Calculated properties

| formula | space group | case | theory | cell volume per atom [Å^3/atom] |
|---|---|---|---|---|
| rhombohedral Nb2Co3Cu | R-3m | (10-10) biaxial strain, ε = -2% | HSE06 | 12.3 |
| tetragonal Na3GaI4 | I4/mmm | - | r2SCAN | 34.2 |